At the PET-OMat-S (machine-learned potential) level, Ir$_{2}$Co$_{2}$PtAl$_{5}$ (C2/m) shows a bulk modulus of 192 GPa.
According to PBEsol, TaRh$_{2}$Co (Ama2) has a bulk modulus of 284 GPa.
According to PBEsol, La$_{2}$ZrO$_{2}$ (I4/mmm) has a bulk modulus of 43 GPa.
At the PET-OMAD-S (machine-learned potential) level, SrPbTe$_{2}$ (P4/mmm) (on the lattice of CaPbTe2) shows a bulk modulus of 53 GPa.
At the PBEsol level, ReRuFeAl (F$\bar{4}$3m) shows a bulk modulus of 262 GPa.
At the MACE-MPA-0 (machine-learned potential) level, CoPd$_{4}$In$_{5}$ (P4/mmm) shows a bulk modulus of 112 GPa.
According to PBEsol, Ti$_{8}$LiPdZn$_{2}$ (I4/mmm) has a bulk modulus of 117 GPa.
At the MACE-MPA-0 (machine-learned potential) level, Sc$_{2}$FeSn$_{4}$Ge$_{2}$ (I4/mmm) shows a bulk modulus of 66 GPa.
At the SevenNet-l3i5 (machine-learned potential) level, CdAlSbTe (R3m) shows a bulk modulus of 37 GPa.
At the PET-OMAD-S (machine-learned potential) level, Pd$_{5}$SnP (P4/mmm) shows a bulk modulus of 170 GPa.
According to MACE-MPA-0 (machine-learned potential), Ca$_{2}$LiZn$_{3}$Al$_{4}$ (P$\bar{4}$m2) has a bulk modulus of 49 GPa.
At the r2SCAN level, MgBeHg$_{2}$Te$_{4}$ (P3m1) shows a bulk modulus of 42 GPa.
According to r²SCAN+rVV10, 1T-manganese ditelluride (P$\bar{3}$m1) has a bulk modulus of 36 GPa. When MnTe2 (pyrite, Pa-3) is measured, the bulk modulus is 32.4 GPa.
According to PET-OMAD-S (machine-learned potential), Nb$_{4}$Au (Fmmm) has a bulk modulus of 161 GPa.
According to PBEsol, HfFeSi (P4/nmm) has a bulk modulus of 172 GPa.
At the PET-OMat-S (machine-learned potential) level, Mn$_{5}$Co$_{3}$B$_{8}$ (Cm) shows a bulk modulus of 244 GPa.
At the SevenNet-0 (machine-learned potential) level, Ti$_{6}$Al$_{2}$O (Fm$\bar{3}$m) (on the lattice of Ti6In2O) shows a bulk modulus of 99 GPa.
According to PET-OMAD-S (machine-learned potential), Ag$_{2}$Au$_{6}$GeSb (C2) has a bulk modulus of 123 GPa.
According to SevenNet-0 (machine-learned potential), Ni$_{3}$AgCuAl$_{3}$ (Pmm2) has a bulk modulus of 137 GPa.
At the HSE06 level, TiMo$_{5}$ (Cmmm) (on the lattice of HfMo5) shows a bulk modulus of 210 GPa.
According to HSE06, Sc$_{2}$RuIr (Fm$\bar{3}$m) has a bulk modulus of 170 GPa.
According to MACE-MPA-0 (machine-learned potential), Au4AgGa (Cmmm) (on the lattice of Au4CuGa) has a bulk modulus of 163 GPa.
At the PET-OMat-S+D3(BJ) (machine-learned potential) level, Sr$_{2}$SeI$_{2}$ (P$\bar{3}$m1) shows a bulk modulus of 20 GPa.
According to SevenNet-l3i5 (machine-learned potential), Cu$_{2}$GaScO$_{4}$ (P$\bar{3}$m1) has a bulk modulus of 145 GPa.